r2SCAN run on delafossite AgInO2 in R-3m, Ti substituting for In, 1 in 7 finished: ΔE_sub = -3.34 eV
PBEsol run on AlMn3Cr2 (110) in P4/mmm, #123, slab thickness = 7.9 Å (remark: doubtful) finished: magnetization M = 0.34 μB/atom
PBEsol run on ZnFr2Te2 in C2/c, #15, neutral vacant tellurium site, relative to the pure elements, supercell of 30 atoms finished: formation energy = 2.76 eV
HSE06 run on Pt3NaO4 in Pm-3n, #223, tin substitutional on platinum, 1 out of 12 (remark: doubtful: it includes the strain energy of another functional's geometry) finished: ΔE_sub = -1.78 eV
r2SCAN run on K2Cu4Nb2TeSe7 in Cm, far pair finished: pair interaction energy (negative = attractive) = -0.009 eV
SevenNet-l3i5 (machine-learned potential) run on Zn3Cs2S4 in Ibam, #72, neutral vacant zinc site (site 1 of 2), relative to the pure elements, supercell of 36 atoms finished: formation energy = 2.36 eV
r2SCAN run on Sn2PdCa in Cmcm, #63 finished: calculated band-gap energy = 0.00 eV
r2SCAN run on ScYCS in R3m, #160 finished: E_form = -1.57 eV per atom